DFT results

We ran LAK on r2SCAN geometries on anatase TiO2 (I41/amd) with Ge on 6.25% of the Ti sites (1.8×10²¹ cm⁻³) (periodic array of neutral dopants, at the undoped r2SCAN lattice, no spin-orbit coupling) (remark: not checked against measurements) and found that its impurity potential seen by electrons 0.12 eV from E_C at a crystal momentum transfer of 0.66 Å⁻¹ (rms matrix element × V_cell) is 38 eV Å³.